First-principles data

Crystal  Symmetry  Case  Theory  Result
LaAlSi  I41md  +1% biaxial strain in the (001) plane  r2SCAN meta-GGA  volume 23 A^3/atom
ordered In0.5Ga0.5Se  R3m, No. 160  under an applied pressure of 6 GPa  HSE06 hybrid DFT  calculated minimum direct band gap 1.454 eV
Ta2Mo  Fmmm, No. 69  -  DFT (PBEsol)  K0 228 GPa
CaSrSn2O6  Fm-3m  -  r2SCAN+D3(BJ)  effective mass of electrons 0.24 m0